Calculated properties

Calculations on an Al-for-Zn substitution in zinc blende ZnTe (μ$_{i}$ = μ$_{i}$(pure element) for every species) with rev-vdW-DF2 with HSE06 band edges (remark: not checked against measurements) yield a formation energy (E$_{F}$ = E$_{g}$/2) of 0.37 eV and a most stable charge state with the Fermi level at midgap of 1 e.
With optB88-vdW//rev-vdW-DF2, we obtain for PdO$_{2}$ in #136 (remark: not checked against measurements; counts from a falsely ferromagnetic state of an element; has imaginary modes; open d shells are described poorly without a U) a ΔH$_{f}$(298 K) from Pd(s) and O$_{2}$(g, 1 bar), harmonic approximation of -0.478 eV per atom.
Calculations on Zn diffusion along the Σ9 (221)[1-10] symmetric tilt grain boundary in fcc Cu with RPBE (remark: the same calculation in r2SCAN missed its lab check) yield an energy barrier for migration along [1$\bar{1}$0] of the pair formed by Zn on a Cu site and a Cu vacancy of 0.39 eV, an energy barrier for migration along [11$\bar{4}$] of the pair formed by Zn on a Cu site and a Cu vacancy of 0.42 eV, an E$_{m}$ of the Zn interstitial/interstitialcy along [1$\bar{1}$0] of 0.31 eV and an E$_{m}$ of the Zn interstitial/interstitialcy along [11$\bar{4}$] of 0.44 eV.
With rev-vdW-DF2//r2SCAN+rVV10, we obtain for the reaction AlI2* + F* → Al vacancy + AlFI2(g) at a top Al atom (originally bonded to 3 O and 3 F) on F-terminated α-Al$_{2}$O$_{3}$(0001) (15.3 F/nm²) (periodic surface cell, 1.37 nm² in area) (remark: not checked against measurements) an etch product desorption energy of 1.24 eV.
Calculations on the bromine–platinum neutral-atom pair in isolation (most stable electronic state found, E = 0 for the dissociated atoms) with scalar-relativistic ωB97M-V (remark: not checked against measurements; lacks spin-orbit coupling, which matters here) yield a pair potential V(r) at r = 1.8 Å of 1.357 eV, a pair potential V(r) at r = 2 Å of -1.944 eV and a pair potential V(r) at r = 2.2 Å of -2.897 eV.
With r2SCAN on r2SCAN+rVV10 geometries, we obtain for an N atom (bonded to O, and to 3 Ti of the surface) of intact adsorbed NO on TiN(111), with a full layer of O in the places of the next N, and H on one O in three (coverage 1.08 per nm²) (remark: an idealized termination; a bond of the surface opens) a Bader effective charge of nitrogen in the ground state of -0.86 e, a Q$_{Bader}$ of N (final state, incl. core-hole charge) of -0.82 e and a number of electrons gained by the adsorbate on core-hole formation from Bader analysis, which overestimates the charge transfer of 0.78.
Calculations on the reaction Zr(CO)* + CO(g) → Zr(CO)2* at a top Zr atom (originally bonded to 6 F) on ZrF$_{4}$ (β polymorph), ($\bar{1}$11) surface (periodic surface cell, 1.80 nm² in area) with HSE06-D3(BJ)//r2SCAN+rVV10 (remark: not checked against measurements; a state may be metastable) yield a reaction energy ΔE for taking up the ligand of -0.04 eV.
With RPBE//rev-vdW-DF2, we obtain for C$_{2}$H$_{5}$* dissociation to CH$_{3}$CH* and H* on the Mo/N termination of β-Mo$_{2}$N(001) (remark: not checked against measurements) a reaction energy with each species adsorbed separately of 0.16 eV.
Calculations on one H2O molecule in SiCO glass without hydrogen (carbon content 9 at.%, represented by Si$_{42}$C$_{10}$O$_{64}$) with PBE0-D3(BJ) on r2SCAN+rVV10 geometries (remark: not checked against measurements; the glass is a bond-switching model; for the intact gas, which may also react with the glass) yield a binding energy at the deepest site in the host (free gas as zero, negative if bound, median across 5 cells) of -0.73 eV.
Calculations on the reaction Al-N + H2O → Al-OH + H-N of one molecule with one Al-N bond in Al$_{3}$O$_{3}$N with an amorphous structure (for the bond with the lowest-energy transition state found) with r2SCAN on r2SCAN+rVV10 geometries (remark: barely checked against measurements; a learned potential made the glass; probably about 0.2 eV too low, to judge by coupled cluster on molecules; the search is unsure in glasses with a metal; the molecule may have easier ways to react) yield an E$_{a}$ (from the molecule's lowest state next to the bond) of 0.47 eV.
Calculations on F2 adsorbed on 4H-SiC(0001), with one OH on each top Si atom (coverage 1.02 per nm², intact) with HSE06-D3//r2SCAN+rVV10 (remark: not checked against measurements; an idealized termination; at best metastable, as a reacted form is lower in r2SCAN+rVV10) yield an E$_{ads}$ (negative for stable adsorption) of -0.03 eV.
With r2SCAN meta-GGA, we obtain for O_i in a-In-Ga-O (In:Ga = 2:1) (site forming a peroxide in charge state 0, one O bonded to Ga (2.07 Å) and two In (2.31 and 2.55 Å), the other to two In (2.14 and 2.19 Å)) (remark: a learned potential made the glass; not checked against measurements, and a related check on crystals missed; a single hole may be bound too weakly; one site in one model) a (0/−1) defect level below the bottom of the conduction band of 0.21 eV, a (−1/−2) defect level below the bottom of the conduction band of 0.89 eV, a (0/−1) defect level above the top of the valence band of 1.24 eV and a (−1/−2) defect level above the top of the valence band of 0.56 eV.